{"compound": "ordered Mg0.5Cd0.5O", "space_group": "#59", "method": "SevenNet-l3i5 (machine-learned potential)", "lowest optical phonon at the zone centre (negative if imaginary) [cm⁻¹]": 85.59}
{"compound": "Ta5Pd2", "space_group": "#139", "method": "DFT (PBEsol)", "lowest optical phonon at the zone centre (negative if imaginary) [cm⁻¹]": 68.27}